DFT results

At the r²SCAN+rVV10 level, Cl2/Ru(0001), clean surface (coverage 0.99 per nm², reacted: split into 2 × Cl (on Ru), 1 Cl-Cl bond opened) shows a shortest interfacial Cl-Ru bond, adsorbate Cl to substrate Ru of 2.47 Å. At the ωB97M-V//ωB97X-D3(BJ) level, gaseous SnH3(NiPr2) (name: (diisopropylamido)trihydridotin) shows an energy of the optimised cation relative to the vertically ionised molecule of -0.47 eV. According to optB88-vdW//rev-vdW-DF2, SiI3CH3 adsorbed on Cu(111) (remark: the same calculation in rev-vdW-DF2 missed its lab check on binding energies) has a Gibbs free energy change on adsorption (harmonic) at 200 °C and 10 Pa of 0.36 eV, a Gibbs free energy change on adsorption (harmonic) at 300 °C and 10 Pa of 0.62 eV and a Gibbs free energy change on adsorption (harmonic) at 400 °C and 10 Pa of 0.87 eV. At the PBE0-D3(BJ)//ωB97X-D3(BJ) level, the gas-phase ion-pair dissociation e⁻ + ZrFCl → ZrF⁺ + Cl⁻ + e⁻ (remark: not checked against measurements) shows a thermodynamic threshold energy at 0 K of 8.42 eV. According to r²SCAN+rVV10, a shorted capacitor of polar (Pca21) Hf0.5Zr0.5O2 (001) between Mo(110) electrodes (8 cation planes thick, ordered alloy, bcc Mo strained to fit the film, abrupt single-domain model, polarization counted from cubic fluorite, with Ti in place of all the outermost cations at its top interface, polarized toward the top interface, planes counted from the interface that the polarization points away from) (remark: not checked against measurements) has a N(EF) in cation plane 1 of 0.086 per eV per cation, a N(EF) in cation plane 2 of 0.0045 per eV per cation, a N(EF) in cation plane 3 of 0.00023 per eV per cation, a N(EF) in cation plane 4 of 2.2e-05 per eV per cation, a N(EF) in cation plane 5 of 7.6e-05 per eV per cation and a N(EF) in cation plane 6 of 0.0011 per eV per cation. At the LAK on r²SCAN geometries level, a Zn atom (bonded to 4 O; 2.50 Å from the defect) at interstitial H (charge -1; as a hydroxyl; nearest metals Zn at 2.3 Å, Zn at 2.3 Å, Zn at 2.5 Å, In at 2.6 Å and Ga at 2.7 Å) in amorphous In-Ga-Zn oxide (In:Ga:Zn = 5:1:6) (remark: such values missed their lab check; a learned potential made the glass; it may ionize in a larger cell; metals trap two of the electrons, and in HSE06 such forms are almost never as stable as charge +1; includes a lasting rearrangement of the glass) shows a ⁶⁷Zn C_Q of -22.0 MHz. According to r²SCAN+rVV10, the reaction Si-C + H2O → Si-OH + H-C of one molecule with one Si-C bond in hydrogenated amorphous silicon carbonitride (SiCN:H) with 21% H (modelled as Si46N32C26H28) (at one 1.9 Å bond picked as typical, with the attacked Si bonded to 2 N and 2 C, and the leaving C to 2 H and 2 Si at angles of 107°, 110° and 112° to the bond) (remark: this method missed its lab check on reaction energies; the glass is a bond-switching model; this glass's gap and easiest reactions may be those of defects) has a reaction energy relative to the gas-phase molecule and the pristine glass (negative = exothermic) of -0.64 eV. According to r²SCAN+rVV10 with HSE06 band edges, substitutional bromine on the selenium site in cristobalite-like germanium diselenide (I-42d, no. 122) (remark: a further charge may be stable; this method missed its lab check) has a most positive stable charge state of 1 e and a lowest stable charge state of -1 e. At the optB88-vdW//rev-vdW-DF2 level, Hf(N(CH3)2)2 adsorbed on Si-terminated HfSi(210) (axes b < c < a) (remark: the same calculation in rev-vdW-DF2 missed its lab check) shows a ΔE_form (ref. Hf(s), CH4(g), NH3(g), H2(g)) of 1.17 eV. According to PBEsol on HSE06 geometries, C on O's site next to N on O's site in beta-Ga2O3 (C2/m) (charge 0, spin 1/2, on the O site with 3 Ga at a mean 1.87 Å and the O site with 3 Ga at a mean 1.87 Å, about Cs symmetry, nucleus: Ga with 5 O at 1.94 to 2.10 Å and 1 N at 2.06 Å, 2.94 Å from the atom with the most spin) (remark: this charge is never the stable one; the isotropic part lacks core polarization) has an isotropic hyperfine parameter a(⁶⁹Ga) of -22.2 MHz and an axial hyperfine coupling constant b of ⁶⁹Ga (with A∥ = a + 2b) of -0.59 MHz. According to scalar-relativistic r²SCAN, an isolated pair of neutral Tc and Ta atoms (lowest electronic state found, the interaction energy over the bare nuclei's repulsion) (remark: not checked against measurements; r2SCAN's free Tc atom has a configuration that isn't the lowest in CCSD(T); lacks spin-orbit coupling, which matters here) has a screening function at r = 1.8 Å of -0.000165 and a screening function at r = 2 Å of -0.000223. At the PBE0-D3(BJ)//ωB97X-D3(BJ) level, the gas-phase dissociative ionization e⁻ + Mo(PhEt)(CO)3 → Mo(PhEt)(CO)2⁺ + CO + 2 e⁻ (PhEt: ethylbenzene) (remark: not checked against measurements) shows a thermodynamic threshold energy at 0 K of 9.08 eV. At the transition-state theory on rev-vdW-DF2//r²SCAN+rVV10 level, the ligand transfer F* + Hhfac → hfac* + HF, which hands hfac to a top Y atom (originally bonded to 8 F) on YF3(010) (1.66 nm² cell) (remark: r2SCAN+rVV10 missed its lab check on barriers; the products lie above the transition state) shows a log10 of the rate per vacant site in s⁻¹ for barrier crossing from the gas phase, 1 Torr and 150 °C of 2.2, a log10 of the rate per vacant site in s⁻¹ for barrier crossing from the gas phase, 1 Torr and 250 °C of 1.7, a log10 of the rate per vacant site in s⁻¹ for barrier crossing from the gas phase, 1 Torr and 350 °C of 1.4, a log10 of the rate constant (s⁻¹) from the adsorbed state at 150 °C of 6.1, a log10 of the rate constant (s⁻¹) from the adsorbed state at 250 °C of 7.5 and a log10 of the rate constant (s⁻¹) from the adsorbed state at 350 °C of 8.5. At the r²SCAN+rVV10 level, the etch step (*N)3Si(NH2) + HF(g) + H2O(g) → (*N)2SiF(NH2) + *NH + H2O(g) (HF breaking the Si-N back bond, with H2O as the proton's relay) on amorphous Si3N4 surface terminated with 4.3 NH2 and 4.3 NH per nm² (reaction site: Si, initial bonds to N: 1.73, 1.73, 1.79 and 1.79 Å, bond broken: 1.79 Å, cell area: 1.16 nm²) (remark: one patch of a glass that a learned potential made; one site of one small amorphous model; the surface is metastable, as it has a lower form) shows a vacuum-aligned HOMO level of the starting slab of -4.52 eV and an E_LUMO (slab, before reaction, vs. vacuum) of -0.78 eV. According to r²SCAN with HSE06 band edges, interstitial As in ferroelectric LiNbO3 (R3c) (in the growth that favours it most, with chemical potentials relative to the elements of 0 eV for As) (remark: a lower state may be missing; an unsure finite-size correction; the guest may have taken a host atom's site; not checked against measurements) has a formation energy in the +5 charge state with the Fermi level at the valence band maximum of -13.14 eV and a defect formation energy with EF halfway between the VBM and CBM of -0.57 eV. At the PBEsol ΔSCF on r²SCAN+rVV10 geometries level, a C atom (in C4H10Ga; bonded to 2 H, C and Ga; one of 2 alike) of reacted GaEt3 (split into C4H10Ga (on Al and Ni) and C2H5 (on Al and Ni)) on bare NiAl(110) surface (surface coverage 1.08 nm⁻²) (remark: not checked against measurements; other products may be lower) shows a core-level C 1s binding-energy shift (relative to C bonded to 2 H, C and Ga in gaseous GaEt3, after adding the adsorbate-free surface's work function) of -1.28 eV. At the DD-PBE0 on r²SCAN geometries level, an excess Ni atom in non-crystalline Al2O3 (in charge state 0, mean value across supercells) (remark: not checked against measurements; a learned potential made the glass; an electronic state is unsure) shows a migration barrier over 10 Å from the lowest-energy site of 2.05 eV. At the RPBE//rev-vdW-DF2 level, the reaction SiF2* → SiF* + F* on Ru/Si-terminated CsCl-type RuSi(110) (remark: not checked against measurements) shows a reaction energy at infinite separation of the adsorbed species of 0.76 eV. According to a collision-limit estimate on PBE0-D3(BJ), the gas-phase reaction BMe2(CH2tBu) → BMe2 + CH2tBu (remark: not checked against measurements) has an upper bound on log10(k∞/s⁻¹) at 200 °C of -23.6, an upper bound on log10(k∞/s⁻¹) at 300 °C of -15.9 and an upper bound on log10(k∞/s⁻¹) at 400 °C of -10.5. According to r²SCAN-D4/SMD//B3LYP-D4, the aqueous cleavage of the Sn-O bond of Sn(OH)3-OGa(OH)2(H2O) (a cluster model of an oxide of In, Ga, Zn or Sn, such as IGZO or ITO) by H3PO4 (3 further explicit waters, etchant at 1 mol/L, a second alternative to the lowest path found, a path on which the metal first binds the new group) (remark: this method missed its lab check; the metal has fewer neighbors than in many solids, so may react far more easily than its film; the metal may hold too few waters; ωB97M-V's barriers on metals are below measured ones; forms with a further bridge, which can be much lower, were left out) has an overall free-energy barrier ΔG‡ (25 °C, largest climb from the reactants or any earlier minimum) of 50.7 kJ mol⁻¹. According to ωB97X-D3(BJ), the gas-phase ligand exchange Ru(C2H5)Cp(CO)2 + SiCl4 → RuCpCl(CO)2 + SiCl3CH2CH3 has a reaction entropy change ΔS at 298 K and a pressure of 1 bar of 23.9 J/(mol K) and a ZPE contribution to the enthalpy of reaction of -0.4 kJ mol⁻¹. At the transition-state theory on rev-vdW-DF2//r²SCAN+rVV10 (no better than guessing on published processes) level, the initial uptake of MoF6 after the inhibitor acetic acid (100 Pa; a full layer wherever it stays) on bare W(110) versus amorphous Si3N4 with 4.3 NH2 and 4.3 NH per nm² (at 10 Pa precursor) (remark: this method missed its lab check on sticking probabilities; first steps on ideal surfaces, not a film's selectivity; one patch of a glass that a learned potential made; the limits are for a further step that takes 1 s or no time; the slab has a lower form; this approach missed its lab check on selectivity; uptake on W(110) may be too low) shows a lower limit of log10 of the uptake-rate ratio W(110)/Si3N4 at 250 °C of -18.5, a lower limit of log10 of the uptake-rate ratio W(110)/Si3N4 at 400 °C of -14.2, an upper end of the range of log10(rate on W(110) / rate on Si3N4) for uptake at 250 °C of 11.1 and an upper end of the range of log10(rate on W(110) / rate on Si3N4) for uptake at 400 °C of -10.2. At the LAK + Boltzmann transport with a constant mean free path level, LiLaSn2 (Cmcm, no. 63) (r²SCAN meta-GGA geometry, axes labelled b, a, c from longest to shortest) (remark: the same calculation in r2SCAN missed its lab check; so anisotropic that a polycrystal's value can lie far from the mean) shows a 295 K Hall concentration (unsigned, from the mean Hall coefficient) of 0.401 ×10²² cm⁻³ and a μ_Hall/ℓ (T = 295 K, MFP ℓ in nm) of 4.81 cm²/(V s). At the r²SCAN-D4/SMD//B3LYP-D4 level, Si–C bond scission in Si(OH)3-CH3, a molecular model of low-k organosilicate glass, via acidic hydrolysis with H3O⁺ in water (microsolvated by 3 additional H2O, c(etchant) = 1 mol/L, dissociative path) (remark: this method missed its lab check; no saddle was found, so a constrained structure stands in for it; probably too high, as the hydronium must stay beside the bond) shows a ΔG of TS2 vs. separated reactants (Si–O formation, 25 °C) of 132.8 kJ mol⁻¹.